V_O + N near the interface of a-Al2O3 on bixbyite In2O3(001), site in bixbyite In2O3, depth 2.4 Å, origin at interface 1 | HISS (remark: one site in one model; the passivant doesn't stay bonded at the defect; the defect moves or rebonds away from this site; includes a wider rearrangement of the stack; an unsure charge correction; the same calculation in HSE06 missed its lab check) | EV-referenced ε(+5/+4) of bixbyite In2O3 1.27 eV